optB88-vdW//r²SCAN+rVV10 predicts that bis(ethylbenzene)molybdenum adsorbed on a full inhibitor layer of butylphosphonic acid (bound by BuPO3H2 + OH* → PC4H10O3* + H2O; 3.4 per nm²), less one molecule per cell, on a-SiO₂ (4.1 OH/nm²) (A = 1.45 nm² per cell) (remark: not checked against measurements; a better pose may have been missed; one patch of a glass that a learned potential made; the slab has a lower form) has a molecular adsorption energy (negative if bound) of -1.21 eV. r²SCAN+rVV10 predicts that tricarbonyl(2,3-dimethylbutadiene)ruthenium adsorbed on a full inhibitor layer of butanethiol (bound by BuSH → C4H9S* + ½ H2; 6.1 per nm²) on clean Cu(111) surface (A = 1.48 nm² per cell) (remark: not checked against measurements) has a molecular adsorption energy (negative if bound) of -0.40 eV. HSE06-D3(BJ)//r²SCAN+rVV10 predicts that thiophene adsorbed on a-HfO₂ (6.7 OH/nm²) (A = 1.19 nm² per cell) (remark: not checked against measurements; one patch of a glass that a learned potential made) has a molecular adsorption energy (negative if bound) of -0.97 eV. optB88-vdW//r²SCAN+rVV10 gives MoO2Cl2 adsorbed on a full inhibitor layer of chlorotrimethylsilane (bound by SiMe3Cl → SiC3H9* + Cl*; 2.0 per nm²) on bare Mo(110) (1.54 nm² cell) (remark: not checked against measurements; the inhibitors move aside, over an unknown barrier) a molecular adsorption energy (negative if bound) of -3.64 eV. rev-vdW-DF2//r²SCAN+rVV10 gives tricarbonyl(trimethylenemethane)ruthenium adsorbed on a full inhibitor layer of benzenethiol (bound by PhSH → C6H5* + S* + ½ H2; 1.9 per nm²) on clean Ru(0001) surface (A = 1.57 nm² per cell) (remark: not checked against measurements; it binds more strongly between the inhibitors) a molecular adsorption energy (negative if bound) of -0.53 eV. r²SCAN+rVV10 predicts that MoO2Cl2 adsorbed on a full inhibitor layer of pyridine (bound by pyridine → C5H4N* + ½ H2; 4.7 per nm²), less one molecule per cell, on clean W(110) surface (A = 1.48 nm² per cell) (remark: not checked against measurements; it binds more strongly between the inhibitors; the adsorbed precursor has a lower state, perhaps behind a barrier; the inhibitors move aside, over an unknown barrier) has a molecular adsorption energy (negative if bound) of -2.81 eV. rev-vdW-DF2//r²SCAN+rVV10 gives H2 adsorbed on amorphous Si3N4 with 4.3 NH2 and 4.3 NH per nm², carrying the product of N-H* + Ru(EtCp)(dmpd) → N-Ru(EtCp)* + Hdmpd (A = 1.16 nm² per cell) (remark: not checked against measurements; includes a rearrangement of the surface; one patch of a glass that a learned potential made; the precursor's own reaction is doubtful; the reference surface relaxed to a lower form; the slab has a lower form) a molecular adsorption energy (negative if bound) of -0.22 eV. ωB97M-V//r²SCAN+rVV10 gives tricarbonyl(cycloheptatriene)molybdenum adsorbed on a full inhibitor layer of acetylacetone (enol) (bound by Hacac + OH* → C5H7O2* + H2O; 3.6 per nm²) on a-Al₂O₃ (7.2 OH/nm²) (A = 1.11 nm² per cell) (remark: not checked against measurements; one patch of a glass that a learned potential made; the slab has a lower form) a molecular adsorption energy (negative if bound) of -0.78 eV. r²SCAN+rVV10 gives trimethoxy(propyl)silane adsorbed on Cu₂O(100) with a bridging OH density of 5.6 nm⁻², as a model of the native oxide on Cu (A = 1.43 nm² per cell) (remark: not checked against measurements) a molecular adsorption energy (negative if bound) of -1.13 eV. rev-vdW-DF2//r²SCAN+rVV10 gives MoCl5 adsorbed on a full inhibitor layer of bis(dimethylamino)dimethylsilane (bound by SiMe2(NMe2)2 + H* → SiC4H12N* + C2H7N; 1.9 per nm²) on Ru(0001) surface covered by disordered RuO₂ with 3.8 OH/nm² (Ru native-oxide model) (A = 1.57 nm² per cell) (remark: not checked against measurements; its electronic state is in doubt; one patch of a glass that a learned potential made; the adsorbed precursor is ionized, so this holds only at about one per cell) a molecular adsorption energy (negative if bound) of -0.80 eV. RPBE//r²SCAN+rVV10 predicts that butanethiol adsorbed on TiN(111) with θ(O) = 1 at the next N sites and θ(H) = 1/3 on top of the O (A = 0.93 nm² per cell) (remark: not checked against measurements) has a molecular adsorption energy (negative if bound) of 0.12 eV. rev-vdW-DF2//r²SCAN+rVV10 gives tetrakis(dimethylamido)hafnium adsorbed on a full inhibitor layer of bis(dimethylamino)dimethylsilane (bound by SiMe2(NMe2)2 → SiC4H12N* + C2H6N*; 1.3 per nm²) on bare (001) face of TiSi₂ in the C54 structure (Strukturbericht notation) (A = 1.57 nm² per cell) (remark: not checked against measurements; the slab has a lower form) a molecular adsorption energy (negative if bound) of -0.61 eV. optB88-vdW//r²SCAN+rVV10 predicts that trichloro(cyclopentadienyl)hafnium adsorbed on AlN(0001) fully covered by NH₂ and NH₃ in a 3:1 ratio, one per top Al site (A = 1.00 nm² per cell) (remark: not checked against measurements; the polar slab has an unscreened field) has a molecular adsorption energy (negative if bound) of -0.76 eV.